Computed values

formula & system & functional & remark & result \\
\hline
β-Si$_{3}$N$_{4}$(0001) surface with 6.0 NH$_{2}$ and 6.0 NH groups per nm² & N atom (in C6H18N3Zr; bonded to 2 H and Zr; accepting an H bond from N) of the adsorbed product of the step N-Zr(NEtMe)3* + NH3 → N-Zr(NH2)(NEtMe)2* + HNEtMe (earlier: Zr(NEtMe)4 binds at N-H and loses NEtMe as HNEtMe), surface coverage 0.67 nm⁻² & PBEsol ΔSCF on r2SCAN+rVV10 geometries & not checked against measurements; the product may have lower forms & ΔBE(N 1s) vs. gas-phase NH$_{3}$ (reference N bonded to 3 H) -4.34 eV \\
bare Ir(111) & N atom (bonded to H and 2 C, and to Ir of the surface) of intact adsorbed HNEtMe, coverage 0.98 per nm² & RPBE ΔSCF on r2SCAN+rVV10 geometries & not checked against measurements & core-level N 1s binding-energy shift (relative to N bonded to H and 2 C in gaseous HNEtMe, after adding the adsorbate-free surface's work function) 0.52 eV \\
bare NiSi(010), in the setting Pnma, whose b is the shortest axis & N atom (in C6H18N3Sn; bonded to 2 C and Sn) of reacted Sn(NMe2)4 (split into C6H18N3Sn (on Ni and Si) and C2H6N (on Si)), coverage 0.44 per nm² & PBEsol ΔSCF on r2SCAN+rVV10 geometries & not checked against measurements; the thin slab distorts; the surface is metastable, as it has a lower form; other products may be lower; a charge-transfer final state, so the main line may lie higher & N 1s BE shift vs. N bonded to 2 C and Sn in Sn(NMe2)4(g) (WF of adsorbate-free surface added) -0.69 eV \\
amorphous Ta$_{2}$O$_{5}$ surface with OH at an areal density of 4.7 nm⁻² & N atom (in C6H18N3Zr; bonded to 2 C and Zr; accepting an H bond from O; one of 3 alike) of the adsorbed product of the step O-H* + Zr(NMe2)4 → O-Zr(NMe2)3* + HNMe2, surface coverage 0.79 nm⁻² & r2SCAN ΔSCF on r2SCAN+rVV10 geometries & not checked against measurements; one small patch, and a learned potential made the glass; the surface is metastable, as it has a lower form; the product may have lower forms & N 1s BE shift vs. N bonded to 2 C and Zr in TDMAZ vapor -0.28 eV; initial-state contribution to the N 1s core-level shift relative to N bonded to 2 C and Zr in gas-phase Zr(NMe2)4 0.64 eV; screening contribution to the N 1s binding-energy shift relative to N bonded to 2 C and Zr in tetrakis(dimethylamido)zirconium vapour -0.92 eV \\